DFT results

HSE06 predicts that GaIn2NSb2 (space group P3m1, No. 156) has a calculated energy gap of 0.00 eV.

LDA gives ScYGe2O7 (space group C2, No. 5) (under biaxial strain of -2.4% in the (001) plane) a calculated energy gap of 4.22 eV.

LDA gives cesium sodium titanium telluride (Cs2Na2TiTe4) (space group C222, No. 21) a calculated energy gap of 1.10 eV.

HSE06 gives calcium palladium phosphide (CaPd2P2) (space group P4/mmm, No. 123) a calculated energy gap of 0.00 eV. Measurements on CaPd2P2 (ThCr2Si2 type, I4/mmm) find a band gap of 0 eV (a metal, no gap).